Computed values

Within r2SCAN+rVV10, MoSbO5 (P-1) is found to have a ρ of 5.67 g/cc, an energy relative to competing phases of 29 meV atom⁻¹ and a cohesive energy of 5.13 eV atom⁻¹.